Task: estimate the r2SCAN+rVV10 result for a neutral In-on-Al antisite (site 4 of 5) in InAl5As6 in P3m1 (48-atom cell, from the pure elements) (remark: doubtful: it includes the strain energy of another functional's geometry).
Answer: defect formation enthalpy ΔH_f 0.53 eV

Q: What does GFN1-xTB (tight binding) give for a sheet of Nb3SnSe5S3 (remark: doubtful: the cell and its end members may not have kept one structure)?
A: The mixing energy relative to isostructural Nb3SnS8 and Nb3SnSe8 sheets is -2.703 meV per atom.

Q: What does GGA-PBE give for a neutral Si-site vacancy (V_Si) in TiSi2O6 in C222 (36-atom cell)?
A: The average displacement of first-nearest-neighbor atoms away from the defect site is -0.292 angstrom and the maximum displacement of a host atom from its unrelaxed position is 1.194 angstrom.

Q: What does MACE-MPA-0 (machine-learned potential) give for AlGa2As2Sb in P3m1?
A: The average volume per atom is 25.5 Å³ per atom.

Q: What does rVV10 give for an atomically thin sheet of PbSiCTe in R3m (1 layer)?
A: The computed electronic band gap is 0.50 eV.

Q: What does GGA-PBE give for MgPb4SnSe4S2 in P2/m?
A: The average volume per atom is 27.2 Å³ per atom.

Task: estimate the PBE+D3(BJ) result for substitutional Sb on the S site (Sb_S) in Pt3SSe5 in P3m1 (1 in 4).
Answer: electronic density of states near the Fermi level (within about 0.4 eV) 0.249 states/eV per atom

Task: estimate the HSE06@PBE result for neutral La on the Nb site (La_Nb) (site 2 of 2) in Nb2YLaO8 in C2 (24-atom cell).
Answer: computed largest E_g near the Fermi energy 3.103 eV, computed gap between the highest occupied and lowest unoccupied levels 1.873 eV, total magnetization of the cell 2 μ_B and largest local magnetic moment (spin contribution) 0.295 μ_B

Q: What does GGA-PBE give for a thin film exposing the (11-20) face of ordered Hf0.5Zr0.5 (about 10 Å thick, with Ga for the outermost Hf)?
A: The work function φ is 3.59 eV.

Task: estimate the vdW-DF-cx result for a neutral Nb interstitial in NaLiNb2O6 in R3 (40-atom cell, from the pure elements) (remark: doubtful: it includes the strain energy of another functional's geometry).
Answer: defect formation enthalpy ΔH_f 2.33 eV

Q: What does GGA-PBEsol give for the (010) surface of In3AlGa2P3As3 in Cm (12.2 Å film)?
A: The valence band maximum below the vacuum level is 5.04 eV.

Q: What does GGA-PBEsol give for a (10-10) slab of CdI2-type rhodium ditelluride (6.8 Å film)?
A: The average nearest-neighbour interatomic distance is 2.588 angstrom, the slab thickness d between the centres of the outermost atoms is 5.202 angstrom and the minimum interatomic distance is 2.571 angstrom.

Q: What does GGA-PBE give for a (110) slab of TiCo in Pm-3m (8.3 Å film) (remark: doubtful)?
A: The spin polarisation near the Fermi level is 28.74 %.

Q: What does optB88-vdW give for Nb6SiC2N3 in Amm2 (remark: doubtful: it includes the strain energy of another functional's geometry)?
A: The ΔE_mix vs. Amm2 Nb2CN and Amm2 Nb2SiN is 109.4 meV per atom.

Q: What does r²SCAN give for a sheet of ScGeBiTe4 in R3m (1 layer) (remark: doubtful)?
A: The E_vac − E_CBM is 4.96 eV.

Q: What does GGA-PBEsol give for HfZrN2 in P-6m2?
A: The E_form is -1.94 eV atom⁻¹.

Task: estimate the HSE result for substitutional Ga on the Pb site (Ga_Pb) in macedonite (lead titanate) (12.5% Ga).
Answer: computed gap between the highest occupied and lowest unoccupied levels 1.558 eV, total magnetization of the cell 1 μ_B and largest local magnetic moment (spin contribution) 0.421 μ_B

Q: What does MACE-MPA-0 (machine-learned potential) give for TiHfSi6O16 in C2?
A: The compression modulus is 18 GPa.

Q: What does rSCAN give for ordered AlAs0.5Sb0.5 in F-43m?
A: The computed largest E_g near the Fermi energy is 0.905 eV and the computed gap between the highest occupied and lowest unoccupied levels is 0.905 eV.

Task: estimate the EAM (force field) result for a (11-20) slab of AlCo2 in P-3m1 (4.0 Å film).
Answer: surface energy per unit area 1.46 J/m2

Q: What does PBE+D3(BJ) give for BiAsSb2S2Te4 in Cm?
A: The average distance d_avg from Bi to the 6 nearest atoms is 3.075 angstrom and the average distance d_avg from As to the 6 nearest atoms is 2.885 angstrom.

Q: What does HSEsol give for substitutional Sb on the Si site (Sb_Si) in SiSSe in P3m1 (1 in 9)?
A: The computed largest E_g near the Fermi energy is 0.503 eV and the computed gap between the highest occupied and lowest unoccupied levels is 0.000 eV.

Task: estimate the GGA-PBEsol result for GaNi2As in Pmc21.
Answer: lowest zone-center optical phonon frequency (negative if imaginary) 94.89 cm⁻¹

Q: What does GGA-PBEsol give for the (110) surface of Zr2PtZn in P4mm (7.1 Å film)?
A: The electronic density of states near the Fermi level (within about 0.2 eV) is 0.811 states/eV per atom.